formula & symmetry & theory & result \\
\hline
orthorhombic ScZrIr & Pnma, No. 62 & r2SCAN & zz component of the Ir electric-field-gradient tensor in its principal axis system 20.4 ×10²¹ V/m²; asymmetry parameter of the electric field gradient at Ir 0.21; modulus of the iridium nuclear quadrupole coupling e²Qq/h 403 MHz; highest nuclear quadrupole resonance frequency of iridium 203 MHz \\
La2GdMg3Ir2Pd & Amm2 & r2SCAN & zz component of the Ir electric-field-gradient tensor in its principal axis system 17.3 ×10²¹ V/m²; asymmetry parameter of the electric field gradient at Ir 0.36; modulus of the iridium nuclear quadrupole coupling e²Qq/h 342 MHz; highest nuclear quadrupole resonance frequency of iridium 175 MHz \\
orthorhombic Ir₂AuZn₄ & Cmmm, No. 65 & r2SCAN & zz component of the Ir electric-field-gradient tensor in its principal axis system -17.3 ×10²¹ V/m²; asymmetry parameter of the electric field gradient at Ir 0.06; modulus of the iridium nuclear quadrupole coupling e²Qq/h 341 MHz; highest nuclear quadrupole resonance frequency of iridium 170 MHz; zz component of the Au electric-field-gradient tensor in its principal axis system 34.2 ×10²¹ V/m²; asymmetry parameter of the electric field gradient at Au 0.06 \\
monoclinic BaCuOsO₅ & C2/c, No. 15 & r2SCAN+U & zz component of the Os electric-field-gradient tensor in its principal axis system -10.1 ×10²¹ V/m²; asymmetry parameter of the electric field gradient at Os 0.81; modulus of the osmium nuclear quadrupole coupling e²Qq/h 210 MHz; highest nuclear quadrupole resonance frequency of osmium 116 MHz \\
orthorhombic LaAu & Cmcm, No. 63 & r2SCAN & zz component of the Au electric-field-gradient tensor in its principal axis system 18.3 ×10²¹ V/m²; asymmetry parameter of the electric field gradient at Au 0.42 \\
tetragonal Mg₄HfPt₁₅ & P4/mmm, No. 123 & r2SCAN & zz component of the Hf electric-field-gradient tensor in its principal axis system -2.03 ×10²¹ V/m²; modulus of the hafnium nuclear quadrupole coupling e²Qq/h 166 MHz; highest nuclear quadrupole resonance frequency of hafnium 35.5 MHz \\
HfCuAu & P4/mmm & r2SCAN & zz component of the Cu electric-field-gradient tensor in its principal axis system -0.05 ×10²¹ V/m²; modulus of the copper nuclear quadrupole coupling e²Qq/h 0.249 MHz; highest nuclear quadrupole resonance frequency of copper 0.125 MHz; zz component of the Au electric-field-gradient tensor in its principal axis system 2.61 ×10²¹ V/m²; asymmetry parameter of the electric field gradient at Au 0.00 \\
CsCeHgTe3 & Cmcm & r2SCAN+rVV10 & zz component of the Hg electric-field-gradient tensor in its principal axis system -14.4 ×10²¹ V/m²; asymmetry parameter of the electric field gradient at Hg 0.35 \\
Ti5Fe4Pt & P4/mmm & r2SCAN & zz component of the Pt electric-field-gradient tensor in its principal axis system -14.0 ×10²¹ V/m²; asymmetry parameter of the electric field gradient at Pt 0.00 \\
BaIrSi2 & R-3m & r2SCAN & zz component of the Ir electric-field-gradient tensor in its principal axis system 25.0 ×10²¹ V/m²; asymmetry parameter of the electric field gradient at Ir 0.00 \\
rhombohedral Mg₄Pd₂Pt & R3̄m, No. 166 & r2SCAN & zz component of the Pt electric-field-gradient tensor in its principal axis system -1.98 ×10²¹ V/m²; asymmetry parameter of the electric field gradient at Pt 0.00 \\
rhombohedral Sr₁₄Al₈As₃ & R3̄, No. 148 & r2SCAN & zz component of the As electric-field-gradient tensor in its principal axis system 2.69 ×10²¹ V/m²; asymmetry parameter of the electric field gradient at As 0.99; modulus of the arsenic nuclear quadrupole coupling e²Qq/h 20.2 MHz; highest nuclear quadrupole resonance frequency of arsenic 11.7 MHz \\
tetragonal CaScPt₂Zn & I4̄m2, No. 119 & r2SCAN & zz component of the Pt electric-field-gradient tensor in its principal axis system -25.5 ×10²¹ V/m²; asymmetry parameter of the electric field gradient at Pt 0.90 \\
orthorhombic NaAuUSe₃ & Cmcm, No. 63 & r2SCAN+rVV10 & zz component of the Au electric-field-gradient tensor in its principal axis system -9.13 ×10²¹ V/m²; asymmetry parameter of the electric field gradient at Au 0.36 \\
trigonal Mn₂IrTe₆ & P3̄1m, No. 162 & r2SCAN+rVV10 & zz component of the Ir electric-field-gradient tensor in its principal axis system 3.69 ×10²¹ V/m²; asymmetry parameter of the electric field gradient at Ir 0.00 \\
hexagonal FeCoPt & P6₃/mmc, No. 194 & r2SCAN & zz component of the Pt electric-field-gradient tensor in its principal axis system -5.88 ×10²¹ V/m²; asymmetry parameter of the electric field gradient at Pt 0.00 \\
tetragonal Pd₁₅PtIn₄ & P4/mmm, No. 123 & r2SCAN & zz component of the Pt electric-field-gradient tensor in its principal axis system -7.60 ×10²¹ V/m²; asymmetry parameter of the electric field gradient at Pt 0.00 \\
HfCo2Au & P4/mmm & r2SCAN & zz component of the Hf electric-field-gradient tensor in its principal axis system 0.80 ×10²¹ V/m²; modulus of the hafnium nuclear quadrupole coupling e²Qq/h 65.0 MHz; highest nuclear quadrupole resonance frequency of hafnium 13.9 MHz; asymmetry parameter of the electric field gradient at Co 0.27 \\
rhombohedral AgIrS₂ & R3̄m, No. 166 & r2SCAN & zz component of the Ir electric-field-gradient tensor in its principal axis system 13.8 ×10²¹ V/m²; asymmetry parameter of the electric field gradient at Ir 0.00; modulus of the iridium nuclear quadrupole coupling e²Qq/h 273 MHz; highest nuclear quadrupole resonance frequency of iridium 137 MHz \\
SrAu4 & I4/mmm & r2SCAN & zz component of the Au electric-field-gradient tensor in its principal axis system -18.2 ×10²¹ V/m²; asymmetry parameter of the electric field gradient at Au 0.20 \\
BaPtGe2 & Cmcm & r2SCAN & zz component of the Pt electric-field-gradient tensor in its principal axis system 13.6 ×10²¹ V/m²; asymmetry parameter of the electric field gradient at Pt 0.66 \\
Th2CuAuAl6 & P4mm & r2SCAN & zz component of the Au electric-field-gradient tensor in its principal axis system 6.51 ×10²¹ V/m²; asymmetry parameter of the electric field gradient at Au 0.00 \\
tetragonal Rb₂OsCl₅F & I4mm, No. 107 & r2SCAN+rVV10 & zz component of the Os electric-field-gradient tensor in its principal axis system 27.8 ×10²¹ V/m²; asymmetry parameter of the electric field gradient at Os 0.00 \\
tetragonal Ag₅AuF₈ & I4̄, No. 82 & r2SCAN & zz component of the Au electric-field-gradient tensor in its principal axis system -21.8 ×10²¹ V/m²; asymmetry parameter of the electric field gradient at Au 0.00; modulus of the gold nuclear quadrupole coupling e²Qq/h 288 MHz; highest nuclear quadrupole resonance frequency of gold 144 MHz \\
tetragonal Ni₃AuGa₂ & P4/mmm, No. 123 & r2SCAN & zz component of the Au electric-field-gradient tensor in its principal axis system 1.79 ×10²¹ V/m²; asymmetry parameter of the electric field gradient at Au 0.00; modulus of the gold nuclear quadrupole coupling e²Qq/h 23.6 MHz; highest nuclear quadrupole resonance frequency of gold 11.8 MHz \\
rhombohedral AuSnS₂ & R3̄m, No. 166 & r2SCAN+rVV10 & zz component of the Au electric-field-gradient tensor in its principal axis system -47.3 ×10²¹ V/m²; asymmetry parameter of the electric field gradient at Au 0.00; modulus of the gold nuclear quadrupole coupling e²Qq/h 626 MHz; highest nuclear quadrupole resonance frequency of gold 313 MHz \\
Fr5OsO6 & C2/m & r2SCAN & zz component of the Os electric-field-gradient tensor in its principal axis system 14.2 ×10²¹ V/m²; asymmetry parameter of the electric field gradient at Os 0.50; modulus of the osmium nuclear quadrupole coupling e²Qq/h 294 MHz; highest nuclear quadrupole resonance frequency of osmium 153 MHz \\
trigonal Li₂OsBr₆ & P3̄1m, No. 162 & r2SCAN+rVV10 & zz component of the Os electric-field-gradient tensor in its principal axis system -32.5 ×10²¹ V/m²; asymmetry parameter of the electric field gradient at Os 0.95; modulus of the osmium nuclear quadrupole coupling e²Qq/h 675 MHz; highest nuclear quadrupole resonance frequency of osmium 384 MHz \\
tetragonal MnPt₆Au & P4/mmm, No. 123 & r2SCAN & zz component of the Au electric-field-gradient tensor in its principal axis system 3.07 ×10²¹ V/m²; asymmetry parameter of the electric field gradient at Au 0.00 \\
orthorhombic Zr₆IrZn₅ & Cmmm, No. 65 & r2SCAN & zz component of the Ir electric-field-gradient tensor in its principal axis system 5.28 ×10²¹ V/m²; asymmetry parameter of the electric field gradient at Ir 0.99; modulus of the iridium nuclear quadrupole coupling e²Qq/h 104 MHz; highest nuclear quadrupole resonance frequency of iridium 60.0 MHz \\
monoclinic Ba₄PdP & C2/m, No. 12 & r2SCAN+rVV10 & zz component of the P electric-field-gradient tensor in its principal axis system 0.85 ×10²¹ V/m²; asymmetry parameter of the electric field gradient at P 0.72 \\
monoclinic AuInZrTe₃ & P2₁/m, No. 11 & r2SCAN+rVV10 & zz component of the Au electric-field-gradient tensor in its principal axis system 4.05 ×10²¹ V/m²; asymmetry parameter of the electric field gradient at Au 0.42; modulus of the gold nuclear quadrupole coupling e²Qq/h 53.6 MHz; highest nuclear quadrupole resonance frequency of gold 27.6 MHz \\